First-principles data

ScCu₃Ga₂O₆ (P3̄m1, no. 164), at the lattice parameters of ScCu₃In₂O₆
functional: GW (G0W0 from PBEsol)
calculated bandgap: 1.30 eV

LaYInZn (F-43m)
functional: HSE06
average volume per atom: 27.2 Å3/atom

Au₃Cu₂In (P6̄m2, no. 187)
functional: PBEsol
remark: without LO-TO splitting
highest optical phonon frequency at Γ: 217 cm⁻¹

ScIn₂Te₂S₂ (Cm, no. 8)
functional: r2SCAN
N(E) within ~0.2 eV of EF: 0.343 states/eV per atom